DFT results

Formula  Symmetry  System  Theory  Remark  Result
InGaZnO4 (R3m) with Lu on 6.25% of the Zn sites (7.7×10²⁰ cm⁻³)  -  crystal with Ga and Zn in separate layers, periodic array of neutral dopants, at the undoped r2SCAN lattice, no spin-orbit coupling  LAK on r2SCAN geometries  not checked against measurements  ΔEV on doping (host-core aligned) -0.076 eV; VBM spectral weight 87 %; Lu character at the top of the valence band 0.3 %; change in CBM energy due to doping, with the host atom cores as reference 0.002 eV; spectral weight retained by the conduction band edge 99 %; Lu-projected weight of the conduction-band edge 0.9 %
gas-phase dissociation 4-CF3C6H4NH2⁺ → C7H5F3N⁺ (SMILES [NH]c1ccc(C(F)(F)F)cc1) + H  -  parent molecule: 4-(trifluoromethyl)aniline  ωB97M-V//ωB97X-D3(BJ)  not checked against measurements  E_diss at 0 K 4.37 eV
GaN(10-10) with adsorbed NH2 (one per top Ga) and H (one per top N)  -  reaction N-H* + HfCl4 → N-HfCl3* + HCl (first ligand exchange), 0.99 nm² surface cell  RPBE//r2SCAN+rVV10  not checked against measurements  precursor-state adsorption energy before reaction (negative = bound) -0.67 eV; overall reaction energy, from separated reactants to separated products 0.88 eV; reaction energy at the most stable site found, from separated reactants to separated products 0.50 eV; reaction energy ΔE, separated reactants → adsorbed products (before desorption) -0.04 eV; E_des of the gaseous product 0.91 eV
insertion IrCl(CO)3(g) + SiH2(g) → Ir(SiH2Cl)(CO)3(g)  -  -  ωB97X-D3(BJ)  -  Hirshfeld charge on Ir in the product -0.09 e; Hirshfeld charge on Si in the product 0.19 e
Mg2Cu3Si  P63/mmc, no. 194  crystal structure from r2SCAN  LAK + Boltzmann transport with a constant mean free path  the same calculation in r2SCAN missed its lab check; so anisotropic that a polycrystal's value can lie far from the mean  295 K ordinary Hall coeff. (low field, B along a, − for electrons, + for holes) 1.39 ×10⁻¹⁰ m³/C; ordinary part of the weak-field Hall coefficient at 295 K for H//c (RH < 0 if electron-like) 1.38 ×10⁻¹⁰ m³/C; ordinary RH at 295 K (low-field limit, directional average, negative if electron-like) 1.39 ×10⁻¹⁰ m³/C
diamond cubic Si  Fd-3m  interstitial Ta, charge +1, spin 1, about C3v symmetry  hybrid DFT (HSE06)  the ground state is unsure; sensitive to the k-mesh  net unpaired spin on all silicon atoms combined 1.26 electrons; net unpaired spin on all tantalum atoms combined 0.74 electrons
LiNbO3  R3c, no. 161  LiNbO3-type phase, under pure shear stress on (01-12) along [0-111]  DFT (r2SCAN)  -  τ_true(γ = 1.4%) 1.07 GPa; τ_true(γ = 3.5%) 2.79 GPa; τ_true(γ = 7%) 5.51 GPa; τ_true(γ = 10.5%) 8.04 GPa; τ_true(γ = 14%) 10.1 GPa; τ_true(γ = 15.8%) 10.5 GPa
amorphous Si44O66 cell representing SiOₓ at x = 1.5  -  reaction Si-Si + HF → Si-F + H-Si of one molecule with one Si-Si bond, at one 2.34 Å bond picked as typical, with the attacked Si bonded to 2 O and 2 Si, and the leaving Si to 4 Si at angles of 96°, 97° and 104° to the bond, in the product  r2SCAN+rVV10  the glass is a bond-switching model  net atomic charge on the attacked Si (Bader) 2.02 e; q_Bader(leaving Si) 0.97 e; QTAIM charge of the molecule's F atom -0.88 e; net Bader charge on the transferring H -0.60 e
α-quartz SiO2(0001) with 9.7 F per nm²  -  etch step (*O)2SiF2 + ClF3(g) → (*O)SiF3 + *OClF2 (ClF3 breaking the Si-O back bond), 1.44 nm² surface cell  r2SCAN+rVV10  -  ZPE correction to the activation energy from the adsorbed state 0.01 eV; ΔZPE‡ (separated reactants → TS) 0.03 eV; ZPE correction to E_ads before reaction 0.02 eV
amorphous Al2O3 with 7.2 OH groups/nm²  -  B atom (bonded to 3 Cl, and to O of the surface) of intact adsorbed BCl3, at a coverage of 0.90/nm²  r2SCAN on r2SCAN+rVV10 geometries  one small patch, and a learned potential made the glass; the surface is metastable, as it has a lower form; a bond of the surface opens  ground-state Bader charge of B 2.12 e; atoms-in-molecules (AIM) charge on B with the core vacancy present and its charge counted 0.94 e; change in adsorbate Bader electron population from the ground state to the core-hole state (overestimates electron transfer) 0.37
Gd-doped polar orthorhombic Hf0.5Zr0.5O2 (Pca2₁) with Gd on 6.25% of cation sites and charge-compensating vacancies on 1.56% of O sites  -  (001) film, -1% biaxial strain, Hf15Zr15Gd2O63 SQS cell, single domain, axis 1 = long axis, axis 3 ∥ P (fluorite reference)  DFT (LDA)  not checked against measurements  effective piezoelectric coefficient d33,f of a clamped film along the film normal -3.64 pm/V
Ti2AlC  P63/mmc, no. 194  vacancy-assisted Cu migration, replacing aluminum, with an aluminum-site vacancy as its partner  DFT (r2SCAN)  this method missed its lab check; diffusion in real samples may be far faster  diffusion activation energy at the equilibrium vacancy concentration, bulk Al reference 3.85 eV
(100) face of Si0.5Ge0.5, 2×1 reconstructed and covered with one hydrogen per dimer atom, after gaining 4.9 HF units per square nanometer  -  recoil ejection of F from the surface, 7.923 eV F recoil perpendicular to and away from the surface, outermost site, 1 F–Si surface bond, cell area 1.22 nm², 0 K, one run  r2SCAN molecular dynamics  -  ΔE_pot(t = 6.27 fs) 1.81 eV; ΔE_pot(t = 13.78 fs) 3.74 eV; ΔE_pot(t = 22.68 fs) 4.98 eV; ΔE_pot(t = 33.18 fs) 5.69 eV; ΔE_pot(t = 46.68 fs) 6.07 eV; ΔE_pot(t = 63.18 fs) 6.16 eV
B4 ZnO  -  Sb dopant on a Zn site (Sb(Zn)), [defect] = 1×10²⁰ cm⁻³, q = +1, ignoring scattering from mobile carriers  HSE06 (partly with r2SCAN force constants) + T-matrix and Boltzmann transport  the same calculation in r2SCAN missed its lab check on dopants that give free carriers; the defect's scattering is probably a little low  mode-averaged phonon-defect scattering rate at 1.5 THz with only the interatomic force constants (IFCs) perturbed 98 ns⁻¹; mode-averaged phonon-defect scattering rate at 2 THz with only the interatomic force constants (IFCs) perturbed 180 ns⁻¹; mode-averaged phonon-defect scattering rate at 3 THz with only the interatomic force constants (IFCs) perturbed 52 ns⁻¹; mode-averaged phonon-defect scattering rate at 4 THz with only the interatomic force constants (IFCs) perturbed 51 ns⁻¹
zinc-blende AlAs  F-43m  Mo on Al's site, charge +1, 2 unpaired electrons, no free-carrier scattering, 1e20 defects/cm³  r2SCAN + T-matrix and Boltzmann transport  this method missed its lab check on dopants that give free carriers; the defect's scattering is probably a little low; leaves out scattering by the defect's spin or reorientation  kL (T = 300 K, boundary scattering length 20 nm) 7.28 W/(m·K); kL (T = 300 K, boundary scattering length 100 nm) 15.5 W/(m·K); kL (T = 300 K, boundary scattering length 1000 nm) 27.6 W/(m·K)
aqueous acidic Si–N hydrolysis in a silicon nitride cluster model (ring Si(OH)2NH(SiH2NH)3, site Si(OH)2-NH, acid H3O⁺)  -  microsolvated by 3 extra waters, 1 mol/L etchant, associative route  LC-ωPBE-D3(BJ)/SMD//B3LYP-D4  this method missed its lab check; the change with temperature is unreliable; ωB97M-V's Si-N barriers are far below those from measured etch rates  log10 of the Eyring rate constant per bond (s⁻¹) at 80 °C and 1 M etchant 4.8; log10 of the Eyring rate constant per bond (s⁻¹) at 160 °C and 1 M etchant 4.3
h-BN-like GaN with 16.7% Sc substitution on the cation sublattice, layers constrained to be planar  -  film constrained in plane to the (0001) net of the wurtzite phase, equibiaxial strain +1%, alloy modeled by one Ga40Sc8N48 SQS  r2SCAN+rVV10  not checked against measurements  unit-cell dimension a 3.267 Å; c lattice parameter 4.851 Å
vacant O site in a stack of (010)-oriented monoclinic ZrO2 between TiN(001) contacts with 5.5×10¹⁴ more O atoms per cm²  -  within the monoclinic ZrO2 layer, d = 9.7 Å from the electrode's outermost plane, interface 2, 4 Zr neighbours, 9.2×10¹³ cm^-2  LAK  one site in one model  formal charge state of the defect at the electrode's EF 1 e; defect-induced gain in Bader electrons of the electrode 0.37
non-crystalline In-Ga oxide of metal composition In:Ga = 1:1  -  O atom (bonded to 1 In and 2 Ga; to 2 In and 2 Ga without the defect; 2.56 Å from the defect) at interstitial H (charge -1; as H on metal; nearest metals Ga at 1.7 Å, In at 2.0 Å, In at 2.7 Å, Ga at 3.0 Å and In at 3.6 Å)  LAK on r2SCAN geometries  such values missed their lab check; a learned potential made the glass; usually not the lowest form at this charge  NQCC C_Q for ¹⁷O 4.99 MHz
insertion RhCl3(g) + SiH2(g) → Rh(SiH2Cl)Cl2(g)  -  -  PW6B95-D3(BJ)//ωB97X-D3(BJ)  the same calculation in ωB97M-V missed its lab check on transition metals' reaction enthalpies; a ground state's spin is unsure  enthalpy change from reactants to products at 298 K -413.8 kJ mol⁻¹
organosilica glass (SiCOH) with Si:CH3 = 3:2 (model composition Si27C18O45H54)  -  reaction Si-CH3 + CH3OH → Si-OCH3 + CH4 of one molecule with one Si-CH3 bond, one typical bond, r = 1.85 Å, θ(Si–C–X) = 111°/111°/111°, nearest neighbors of attacked Si: 3 O and 1 C, of leaving C: 3 H and 1 Si  r2SCAN on r2SCAN+rVV10 geometries  not checked against measurements; the glass is a bond-switching model  pre-reactive complex energy relative to the separated reactants (free molecule and empty glass) -0.14 eV
isolated system of one neutral bromine atom and one neutral ruthenium atom  -  lowest-energy state found, with respect to the isolated atoms  scalar-relativistic Hartree-Fock  not checked against measurements  interaction potential at an internuclear distance of 0.3 Å 9535.3 eV; interaction potential at an internuclear distance of 0.35 Å 6371.4 eV; interaction potential at an internuclear distance of 0.4 Å 4478.3 eV; interaction potential at an internuclear distance of 0.45 Å 3234.3 eV; interaction potential at an internuclear distance of 0.5 Å 2300.7 eV; interaction potential at an internuclear distance of 0.6 Å 1245.0 eV
the gas-phase dissociative electron attachment e⁻ + Ir(Me-amd)(C2H4)2 → Ir(C2H4)2 + Me-amd⁻  -  Me-amd: N,N'-dimethylacetamidinato  r2SCAN-D4//ωB97X-D3(BJ)  not checked against measurements  thermodynamic energy threshold E_thr at 0 K 1.81 eV
cleavage of the In–As bond by HCl in water for the In(OH)2(H2O)-AsH2 cluster model of InAs  -  3 extra explicit H2O, [preassociated etchant] = 1 M, via initial coordination of the entering group to the metal  ωB97M-V/C-PCM//B3LYP-D4  this method missed its lab check; the change with temperature is unreliable; the metal has fewer neighbors than in many solids, so may react far more easily than its film; the metal may hold too few waters; ωB97M-V's barriers on metals are below measured ones  decadic logarithm of the Eyring–Polanyi rate per bond in s⁻¹ at 80 °C with the pre-formed etchant complex at 1 mol dm⁻³ -4.9